Simulation summary

(101)-oriented alpha-cristobalite SiO<sub>2</sub> with 4.9 Q3 Si-OH surface sites per nm², band of the bend of OH bonded to Si (mixed with the Si-O stretch of OH bonded to Si; motion of the slab's own bonds; 3 modes per cell) at the reacting site after the step O-H* + HfI4 → O-HfI3* + HI, 1.6 nm² per periodic cell by GGA-PBEsol (remark: such values missed their lab check in r2SCAN+rVV10; the product may have lower forms; less sure, as it couples to atoms that were held) => intensity-weighted ⟨ν̃_harm⟩ 864 cm-1
uncovered (0001) face of ruthenium, band of the bend of SiH bonded to three Ru (mixed with the antisymmetric stretch of H bonded to Ru and Si; symmetric stretch of H bonded to Ru and Si; the higher in wavenumber of 2 such; one mode per cell) at the reacting site before the step SiH3* → SiH2* + H* (earlier: SiH4 dissociates at its bond to H), 1.0 nm² per periodic cell by rev-vdW-DF2 (remark: such values missed their lab check in r2SCAN+rVV10; other bonds also changed, which the equation doesn't show) => harmonic vibrational wavenumber ν̃ 702 cm-1
uncovered (110) face of molybdenum, band of the skeletal bend at B bonded to two F and Mo (the lower in wavenumber of 2 such; one mode per cell) at the reacting site before the step F* + BF2* → BF3 (earlier: BF3 dissociates at its bond to F), 1.1 nm² per periodic cell by rev-vdW-DF2 (remark: such values missed their lab check in r2SCAN+rVV10) => harmonic vibrational wavenumber ν̃ 385 cm-1
surface-hydroxylated α-Al<sub>2</sub>O<sub>3</sub>(0001) with bridge-bonded OH at an areal density of 15.3 nm⁻², band of the antisymmetric deformation of CH3 bonded to Si (4 modes per cell) at the reacting site after the step O-H* + O-SiMe2(NMe2)* → (O)2SiMe2* + HNMe2 (earlier: SiMe2(NMe2)2 binds at O-H and loses NMe2 as HNMe2), 1.4 nm² per periodic cell by rev-vdW-DF2 (remark: such values missed their lab check in r2SCAN+rVV10; the product may have lower forms) => intensity-weighted ⟨ν̃_harm⟩ 1397 cm-1
β-Si3N4(0001) with 6.0 NH2 and 6.0 NH per nm², band of the Si-N stretch of NH2 bonded to Hf and Si (2 modes per cell) at the reacting site after the step N-HfCl(NH2)2* + NH3 → N-Hf(NH2)3* + HCl (earlier: HfCl4 binds at N-H and loses Cl as HCl, then NH3 replaces the grafted group's Cl with NH2, releasing HCl (twice)), 1.5 nm² cell by GGA-PBEsol (remark: such values missed their lab check in r2SCAN+rVV10; the product may have lower forms; less sure, as it couples to atoms that were held) => intensity-weighted ⟨ν̃_harm⟩ 776 cm-1
uncovered (111) face of copper, band of the symmetric Cu-O stretch of O bonded to three Cu (one mode per cell) at the reacting site after the step MoO2Cl2 → MoOCl2* + O*, 0.9 nm² per periodic cell by GGA-PBEsol (remark: such values missed their lab check in r2SCAN+rVV10; the product may have lower forms) => harmonic vibrational wavenumber ν̃ 508 cm-1
alpha-GaN, N<sub>i</sub>–Al<sub>Ga</sub> complex, charge 0, C1 symmetry, local vibrational mode: the highest of 6, mainly a stretch of N-N by HSE06 at r²SCAN's lattice => ω<sub>harm</sub> 1312 cm-1
zinc-blende InP, P<sub>In</sub>, charge +1, Td symmetry, local vibrational mode: the highest of 4, mostly of atoms other than the defect's P, 2-fold degenerate, in a phonon gap by HSE06 at r²SCAN's lattice (remark: its lab check passed, but had no case like this; the structure changed as it relaxed; the cell may be too small) => ω<sub>harm</sub> (64-site cell, 1 k-point) 286 cm-1
amorphous InGaZnO<sub>4</sub> with a surface OH density of 6.9 nm⁻², gain peak (mostly the O-H stretch of weakly hydrogen-bonded OH bonded to two Zn) in the infrared difference spectrum (after less before, reacting groups only, field normal to the surface, 20 cm-1 line width) of the step O-AlCl2* + H2O → O-AlCl(OH)* + HCl (earlier: AlCl3 monomer binds at O-H and loses Cl as HCl), 1.2 nm² per periodic cell by r²SCAN+rVV10 (remark: such values missed their lab check in r2SCAN+rVV10; one small patch, and a learned potential made the glass; noisy force constants; the product may have lower forms) => harmonic vibrational wavenumber ν̃ 3733 cm-1
hexagonal La<sub>2</sub>O<sub>3</sub>, H<sub>i</sub>–Zr<sub>La</sub> complex, charge 0, C1 but nearly Cs symmetry, local vibrational mode: the 3rd highest of 5 by HSE06 at r²SCAN's lattice (remark: the structure may be metastable in r2SCAN) => ω<sub>harm</sub> (70-site cell, 1 k-point) 836 cm-1
3C-SiC in F-43m, cubic, H<sub>i</sub>–N<sub>C</sub> complex, 3C polytype, charge 0, C2v symmetry, local vibrational mode: the highest of 4 by r²SCAN => ω<sub>harm</sub> 1650 cm-1, ω<sub>harm</sub> (defect H → D) 1196 cm-1
(111)-oriented silicon with hydrogen surface termination outside the reaction site, gain peak (mostly the symmetric Si-H stretch of SiH3 bonded to Si) in the infrared difference spectrum (after less before, reacting groups only, field normal to the surface, 20 cm-1 line width) of the step Si2H6(g) → SiH3* + SiH3* (at two neighbouring top atoms (bare Si and bare Si)), 1.2 nm² per periodic cell by r²SCAN+rVV10 (remark: the product may have lower forms) => harmonic vibrational wavenumber ν̃ 2200 cm-1
AlN(10-10), with one OH on each top Al and one H on each top N, band of the bend of OH bonded to Al and Hf (the higher in wavenumber of 2 such; one mode per cell) at the reacting site after the step O-H* + HfCl4 → O-HfCl3* + HCl, 0.9 nm² cell by HSE06-D3(BJ) (remark: the product may have lower forms) => harmonic vibrational wavenumber ν̃ 1087 cm-1
amorphous HfO<sub>2</sub> with a surface OH density of 6.7 nm⁻², band of the Hf-O stretch of O bonded to Hf and Mo (mixed with the Mo-O stretch of OH bonded to Hf and Mo; Hf-O stretch of OH bonded to Hf and Mo; the higher in wavenumber of 2 such; one mode per cell) at the reacting site after the step O-H* + MoO2Cl2 → O-MoO2Cl* + HCl, 1.2 nm² per periodic cell by r²SCAN+rVV10 (remark: such values missed their lab check in r2SCAN+rVV10; one small patch, and a learned potential made the glass; the product may have lower forms) => harmonic vibrational wavenumber ν̃ 559 cm-1, harmonic frequency with H replaced by D 533 cm-1